Calculated properties

DFT (PBE) run on ordered Sn0.125Si0.875 (space group R3m, rhombohedral) finished: E_form = 0.09 eV atom⁻¹